We ran DFT (PBEsol) on W<sub>4</sub>Ru<sub>3</sub>Co [#139] (on the lattice of Ta4Ru3Co) and found that its net spin moment is 0.14 μ_B/atom.
We ran MACE-MPA-0 (machine-learned potential) on Ca<sub>2</sub>YSe<sub>3</sub> [#164] (on the lattice of Ca2YS3) and found that its bulk elastic modulus is 93 GPa.
When CaHfN2 [P4/nmm] is calculated with MGGAC, the E<sub>onset</sub> (α = 10 μm⁻¹) is 3.620 eV, the reflectivity at 589 nm is 18.86 %, the refractive index at 589 nm is 2.535, the extinction coefficient at 589 nm is 0.000, the refractive index at 193 nm is 2.103 and the extinction coefficient at 193 nm is 1.340.
We ran DFT (PBEsol) on CdSnSTe [#123] (at 2 GPa) and found that its electronic density of states near the Fermi level (within about 0.2 eV) is 0.175 states/eV per atom and its mean magnitude of the group velocity on the Fermi surface is 8.007 10⁵ m/s.
When Ti<sub>4</sub>Mn<sub>2</sub>Rh<sub>4</sub>Au<sub>2</sub>Al<sub>3</sub>Ga [#42] (+3% uniaxial strain along [010], other dimensions held) is calculated with DFT (PBEsol), the electronic density of states near the Fermi level (within about 0.4 eV) is 0.472 states/eV per atom, the elastic strain energy is 11.46 meV/atom and the uniaxial stress σ (positive in tension) is 8.413 GPa.
When Ge3Si3N8 [R3] (+0.75% biaxial strain in the (0001) plane) is calculated with PET-MAD-S 1.6+D3(BJ) (machine-learned potential), the cell volume per atom is 10.4 Å³ per atom.
When TiPd<sub>2</sub>Al [#194] is calculated with DFT (PBEsol), the ΔE<sub>f</sub> is -0.69 eV/atom.
When Eu<sub>4</sub>Pd<sub>5</sub>P<sub>5</sub> [#63] is calculated with PBE+U, the ΔE<sub>f</sub> is -0.98 eV/atom.
We ran PET-MAD-S 1.6 (machine-learned potential) on Pd6AuPt [P4/mmm] and found that its lowest optical phonon frequency at Γ (imaginary shown as negative) is 76.84 cm⁻¹.
When Cu2ZnTiS4 [Pmn21] is calculated with PET-OMat-S+D3(BJ) (machine-learned potential), the G<sub>Hill</sub> is 18.25 GPa, the modulus of elasticity (Hill average) is 51.12 GPa, the ν (Hill average) is 0.400, the longitudinal acoustic velocity (polycrystalline average) is 5.153 km/s, the transverse elastic wave velocity in the polycrystal is 2.101 km/s and the Debye temperature from elastic constants is 267.8 K.
When TiCrSb [#62] (on the lattice of ZrCrSb) is calculated with r2SCAN meta-GGA (remark: doubtful), the net spin moment is 0.00 μ_B/atom.
We ran MACE-MPA-0 (machine-learned potential) on NaSeO<sub>4</sub> [#2] and found that its lowest optical phonon frequency at Γ (imaginary shown as negative) is 77.06 cm⁻¹.
We ran HSE06 hybrid DFT on LaPd6Sb [P4/mmm] and found that its electronic density of states near the Fermi level (within about 0.2 eV) is 0.255 states/eV per atom.
When Mg<sub>2</sub>AuInS<sub>4</sub> [#121] is calculated with PET-MAD-S 1.6 (machine-learned potential), the ΔE<sub>f</sub> is -1.03 eV/atom.
We ran r2SCAN meta-GGA on HfSeI<sub>2</sub> [#160] (remark: doubtful: the cell is unstable against strain in DFT) and found that its second-order elastic constant C<sub>11</sub> is 30.74 GPa, its second-order elastic constant C<sub>12</sub> is 38.92 GPa, its second-order elastic constant C<sub>13</sub> is 6.98 GPa, its second-order elastic constant C<sub>33</sub> is 11.50 GPa and its second-order elastic constant C<sub>44</sub> is 8.95 GPa.
We ran DFT (PBEsol) on an ultrathin sheet of Ge<sub>2</sub>Bi<sub>2</sub>Se<sub>5</sub> (+0.5% biaxial strain in its plane) and found that its electron effective mass is 0.11 m0.
We ran MS2 on Cs<sub>2</sub>NaVI<sub>6</sub> [#164] (remark: doubtful: it includes the strain energy of another functional's geometry) and found that its ΔE<sub>f</sub> is -1.31 eV/atom.
When Ca<sub>2</sub>YO<sub>3</sub> [#164] is calculated with DFT (PBEsol), the electronic density of states near the Fermi level (within about 0.2 eV) is 0.170 states/eV per atom, the G<sub>Hill</sub> is 88.43 GPa, the modulus of elasticity (Hill average) is 216.6 GPa, the second-order elastic constant C<sub>11</sub> is 245.3 GPa, the second-order elastic constant C<sub>12</sub> is 68.42 GPa and the second-order elastic constant C<sub>13</sub> is 78.85 GPa.
We ran HISS on MgHf<sub>2</sub>C [#160] and found that its calculated bandgap energy is 0.00 eV.
When SnReS<sub>4</sub> [#12] (at 4 GPa) is calculated with HSE06 hybrid DFT, the net spin moment is 0.26 μ_B/atom.
When Zn<sub>2</sub>Cd<sub>2</sub>S<sub>3</sub>Se [#123] is calculated with MACE-MPA-0 (machine-learned potential), the cell volume per atom is 19.6 Å³ per atom.
We ran DFT (PBEsol) on H<sub>6</sub>InGaN<sub>2</sub>F<sub>6</sub> [#8] (-2% biaxial strain in the (001) plane) and found that its calculated bandgap energy is 4.80 eV.
We ran AM05 on Pb5Bi2OSe [P4/mmm] (on the lattice of Ba5Bi2OSe) and found that its electronic density of states near the Fermi level (within about 0.2 eV) is 0.215 states/eV per atom.
We ran rVV10 on C<sub>8</sub>H<sub>14</sub>O<sub>6</sub>Se<sub>2</sub> [#2] (remark: doubtful) and found that its directionally averaged hole effective mass (harmonic mean) is 4.334 m0.